## Sb(0001) on TaSi2(0001) (C40 structure)
r2SCAN+rVV10 results
Wad (capped at 2γ_metal): 0.48 J/m2

## Mg₃Nb₂O₈ in Cmce, niobium self-interstitial (Nbᵢ)
r2SCAN with HSE06 band edges results
ZPL of the conduction-band-to-defect transition (initial charge state +5): 3.66 eV
relaxation energy E_rel (electron capture, initial charge +5): 0.55 eV
mean phonon energy ħω for electron capture at q = +5: 68 meV
lower-bound estimate of the Huang–Rhys parameter S for electron trapping in charge state +5: 8.0
classical CC-diagram barrier to nonradiative electron trapping by a defect of charge +5: 4.46 eV
free-to-bound emission peak (radiative electron capture, initial q = +5): 3.12 eV

## Rb₄U₃S₁₀ in Cmmm
r2SCAN+rVV10 results
ΔEf: -1.6 eV/atom

## Ba₂AlTe₄ in P2₁/m
HSE06 with spin–orbit coupling results
thermoelectric power of the undoped crystal at 600 K with density-of-states scattering: 0 μV/K
thermoelectric power of the undoped crystal at 900 K with density-of-states scattering: -2 μV/K